Computed values

Formula, Space group, System, Functional, Result, experimental value
Cd3Pb5O8, Cm, in the Sr3Pb5O8 lattice, HSE06, theoretical smallest direct gap 2.448 eV, -
MoCo4Al5, P4/mmm, -, WC, density of states within about 0.2 eV of the Fermi level 0.649 states/eV per atom, -
9R-ZnS, R3m, -, DSH, theoretical smallest direct gap 3.936 eV, "ZnS (zincblende, F-43m): band gap 3.54 eV (300 K, direct)"
TaRuFeIn, F-43m, -, N12, bulk modulus 223 GPa, -